crystal, case, theory, remark, result
adsorbate-free Al (111) facet, "surface Al atom (bonded to 9 Al, and to N of the adsorbate; 0.1 Å above the adsorbate-free surface's top heavy atom; one of 2 alike) beside reacted NO (split into N (on Al) and O (on Al)), adsorbed at an areal density of 0.91/nm²", r2SCAN on r2SCAN+rVV10 geometries, other products may be lower, "Bader charge of Al (ground state) 0.90 e; Bader charge of Al (with the core hole, counting its charge) -0.28 e; range of the initial-state Al 2p3/2 shifts over the like atoms (highest less lowest) 0.05 eV"
α-Al2O3, "substitutional Ca impurity at the Al site adjacent to an O-site vacancy, charge +1, atom: Al with 5 O at 1.74 to 1.96 Å, 2.1 Å from the defect", r²SCAN, -, Bader charge of Al (ground state) 2.48 e; change in the Bader charge of Al (from the perfect crystal) -0.03 e
B3 AlAs, "substitutional O impurity at the As site adjacent to interstitial H, charge +2, atom: Al with 1 O at 1.93 Å and 3 As at 2.42 to 2.52 Å, 1.9 Å from the defect", r²SCAN, -, Bader charge of Al (ground state) 2.10 e; change in the Bader charge of Al (from the perfect crystal) 0.11 e